DFT results

diamond(111):H with one H bonded to every top-layer C, Mo atom (in ClMoO2; bonded to 2 O and Cl, and to C of the surface) of the adsorbed product of the step C-H* + MoO2Cl2 → C-MoO2Cl* + HCl, coverage 1.14 per nm²
functional: r2SCAN ΔSCF on r2SCAN+rVV10 geometries
remark: its lab check passed, but had no case like this; its calibration, in a metal, may not carry over; the product may have lower forms; less sure, as electrons probably drifted into a level that the hole pulls down; functionals disagree widely; less sure for a transition metal in a compound
core-level Mo 3d5/2 binding energy (from the vacuum level of the adsorbate-free surface, calibrated to one measured line): 235.51 eV

zinc blende AlN with Mg on 37.5% of the cation sites and W on 12.5% of the cation sites, stress-free, one quasi-random Al24Mg18W6N48 cell
functional: HSE06 on r2SCAN+rVV10 geometries
remark: this method missed its lab check
theoretical band gap (counting any defect levels): 1.52 eV

In-Ga-Zn oxide (amorphous, 2:1:2 metal atomic ratio), O atom (neighbours Ga at 1.86 Å (which has 4 O), Zn at 2.00 Å (4 O), In at 2.19 Å (5 O), In at 2.57 Å (4 O); 2.23 Å from the defect) at an O vacancy (charge 0; the missing O was bonded to 2 In and 1 Ga; nearest metals In at 1.5 Å, In at 2.0 Å, Ga at 2.1 Å, Ga at 3.2 Å and Zn at 3.4 Å), 1 eV broadening, energy scale calibrated to ZnO's measured peak
functional: LAK with a full core hole on r2SCAN geometries
remark: not checked against measurements; a learned potential made the glass
peak cross-section of the O K-edge absorption (1st of 4 peaks): 1.18 Mb
peak cross-section of the O K-edge absorption (2nd of 4 peaks): 0.77 Mb
peak cross-section of the O K-edge absorption (3rd of 4 peaks): 0.61 Mb
peak cross-section of the O K-edge absorption (4th of 4 peaks): 0.39 Mb

dimerized Ge(100)-(2×1) with one terminal Ge-Br bond per dimer atom, etch step (*Ge)2(*GeBr)GeBr + HF(g) → (*Ge)2(*GeBr)GeF + HBr(g) (HF replacing Br), 1.28 nm² cell
functional: transition-state theory on rev-vdW-DF2//r2SCAN+rVV10
remark: r2SCAN+rVV10 missed its lab check on barriers
log10 of the rate of crossing the barrier in s⁻¹ (from the gas at 1 Torr, per free site, 25 °C): -9.3
log10 of the rate of crossing the barrier in s⁻¹ (from the gas at 1 Torr, per free site, 250 °C): -4.0
log10 of the rate of crossing the barrier in s⁻¹ (from the gas at 1 Torr, per free site, 600 °C): -1.1
log10 of the rate constant of crossing the barrier in s⁻¹ (from the adsorbed state, 25 °C): -2.8
log10 of the rate constant of crossing the barrier in s⁻¹ (from the adsorbed state, 250 °C): 3.9

vitreous Na2Si2O5, reaction Na-O + NH3 → Na-NH2 + H-O of one molecule with one Na-O bond, at one 2.24 Å bond picked as typical, with the attacked Na bonded to 5 O, and the leaving O to 1 Si and 3 Na at angles of 86°, 116° and 120° to the bond, in the product
functional: r2SCAN+rVV10
remark: a learned potential made the glass; other bonds change too; the attacked bond doesn't fully break
distance from the attacked Na to the leaving O: 2.43 Å
distance from the attacked Na to the molecule's N: 2.26 Å
distance from the molecule's N to the transferred H: 3.92 Å
distance from the leaving O to the transferred H: 1.11 Å

Rh dissolved interstitially in amorphous silicon nitride SiN:H with 20% H, charge +1, mean over cells
functional: r2SCAN+rVV10 on r2SCAN geometries
remark: not checked against measurements; the glass is a bond-switching model; a saddle is unconfirmed; a lower path may be missing
barrier to migrate 10 Å from its lowest site: 2.82 eV

4H-SiC (P6_3mc), gold interstitial, 4H polytype, charge +1, no free-carrier scattering, 1e20 defects/cm³
functional: r2SCAN + T-matrix and Boltzmann transport
remark: this method missed its lab check on dopants that give free carriers; the defect's scattering is probably a little low; rough, as a distortion around the defect is nearly unstable; its structure depends on the supercell's size
lattice thermal conductivity at 300 K (perpendicular to c): 101 W/(m K)
lattice thermal conductivity at 300 K (along c): 95.1 W/(m K)

a-In-Zn-O (cation ratio In:Zn = 1:1), O atom (bonded to 3 In; 2.97 Å from the defect) at interstitial H (charge -1; as H on metal; nearest metals In at 1.8 Å, In at 2.7 Å, Zn at 2.9 Å, In at 2.9 Å and Zn at 3.5 Å)
functional: HSE06 on r2SCAN geometries
remark: such values missed their lab check; a learned potential made the glass; the structure isn't a minimum in HSE06; usually not the lowest form at this charge
quadrupole coupling C_Q of ¹⁷O: 4.56 MHz